Crystal  Space group  Case  Functional  Remark  on-site IFC of Al (softest axis) [eV/Å²]  Middle eigenvalue of the on-site force-constant matrix of Al [eV/Å²]  on-site force constant of Al along the stiffest direction [eV/Å²]
β-Si3N4  P63/m  Al on Si's site, neutral, 1 unpaired electron  r²SCAN  sensitive to a small gap between the defect's levels  18.0  27.6  30.8
beta-Ga2O3  -  Al in an interstitial position (Al_i), charge +3  HSE06  -  18.5  22.6  24.3